Simulation summary

Calculations on GdTaN<sub>2</sub> (P6<sub>3</sub>/mmc) with r2SCAN yield a density of 12.34 g/cm³, an energy above competing phases of 30 meV/atom, a cohesive energy of 6.91 eV/atom and a states at Fermi level of 0.03 per eV per atom.

With r2SCAN, we obtain for Ba<sub>2</sub>CuZrN<sub>3</sub> (Cmcm) a formation energy of -1.0 eV/atom.

With r²SCAN+rVV10, we obtain for Ge<sub>3</sub>TaSb<sub>23</sub>Se<sub>43</sub> (R3) an exfoliation energy of 6.0 meV/Å², a depth of a free layer's highest filled level below the vacuum's of 5.55 eV, a net moment of a free layer of 0 μB per nm², a computed excess of a free layer's least direct gap over its band gap of 0.07 eV and a computed excess of a free layer's band gap over the crystal's of 0.05 eV.

With r²SCAN+rVV10, we obtain for FeIn<sub>2</sub>Se<sub>3</sub>S (P2<sub>1</sub>/c) a volume of 24 Å³/atom.

With r2SCAN, we obtain for NbSiTe (P4/nmm) a bulk modulus of 44 GPa.

Calculations on the (120) surface of GaSe (Pbca) with r²SCAN+rVV10 yield a surface energy of 0.5 J/m2.

Calculations on Li2MgAs2 (C2/m) with r²SCAN+rVV10 yield a bulk modulus of 51 GPa.

Calculations on Cu<sub>5</sub>AlO<sub>4</sub> (R-3m) with r2SCAN yield a formation energy of -1.2 eV/atom.

Calculations on Sm<sub>4</sub>EuNi<sub>3</sub>C (Pmmn) with r2SCAN yield a formation energy of -0.3 eV/atom.

With r2SCAN, we obtain for Co<sub>2</sub>Hf<sub>2</sub>NbN<sub>5</sub> (P1) a formation energy of -1.1 eV/atom.

Calculations on Mn<sub>2</sub>BO<sub>4</sub> (Pnma) with r²SCANh yield a computed least direct gap of 2.01 eV, a density of 4.48 g/cm³ and an energy above competing phases of 18 meV/atom.

With r2SCAN, we obtain for Mn<sub>2</sub>BN (P-6m2) a volume of 8 Å³/atom.

With r2SCAN, we obtain for CaTi2O5 (P42/mnm) (no spin) a computed band gap of 2.9 eV.

Calculations on PdGa<sub>2</sub>Se<sub>4</sub> (Pnnm) with r²SCAN+rVV10 yield a volume of 24 Å³/atom.

With r²SCAN+U+rVV10, we obtain for schafarzikite (FeSb<sub>2</sub>O<sub>4</sub>) a formation energy of -1.5 eV/atom.

With r²SCAN+U, we obtain for Mg3NiFe2Sc2Mo4O16 (P2/m) a density of 4.98 g/cm³.